monoclinic TiSi3C4 (Cm, #8) by PBEsol → ΔEf -0.1 eV atom⁻¹
monoclinic K2SrThSe4 (P2/m, #10), La_{Th}, 1 in 4 by r2SCAN → lattice parameter a 7.695 Å, lattice parameter b 4.418 Å, unit-cell edge length c 8.044 Å, mean distance between the dopant and its 6 nearest neighbours 3.043 Å, atomic volume change ΔΩ/Ω0 0.595 %
monoclinic SrCuMnTe3 (P21/m, #11), (001) surface plane, 9.0 Å film by HISS → electronic DOS in a window of about ±0.2 eV centered on the Fermi energy 0.331 states/eV per atom, spin polarisation in the vicinity of the Fermi level 79.85 %, highest spin magnetic moment among all atomic sites 4.602 Bohr magnetons
tetragonal In2Ga3Sb5 (I-4m2, #119) by r2SCAN+rVV10 (remark: doubtful: it includes the strain energy of another functional's geometry) → ΔEf -0.2 eV atom⁻¹
tetragonal FeAl3Si2 (I4cm, #108), v_{Fe}^{0}, 24-atom cell, from the pure elements by PBEsol → ΔEf 3.0 eV
V3S2, Ti_{V} (13-fold site) in a sheet, 16.7% Ti by r2SCAN+rVV10 (remark: doubtful) → E_vac − EF 4.3 eV
trigonal CoPt (P-3m1, #164) by PBEsol → bulk modulus K 258 GPa
RhNiAl2 (Fm-3m) by PET-OMat-S (machine-learned potential) → volume per atom 13 Å³/atom
CrPO5 (P4/n) by LDA → highest spin magnetic moment among all atomic sites 0.713 Bohr magnetons
monoclinic Ir4Co (C2/m, #12), v_{Ir}^{0}, 30-atom cell, Co-rich by r2SCAN → ΔEf 2.2 eV
Co5Pd3 (R3m), (11-20) surface, 5.2 Å film by r2SCAN → surface energy γ 1.9 J m⁻²
tetragonal AgF2 (I4/mcm, #140) by PET-MAD-S 1.6 (machine-learned potential) → ΔEf -1.3 eV atom⁻¹; vs experimental value: AgF2 (Pbca): formation enthalpy = -370 kJ/mol (298 K)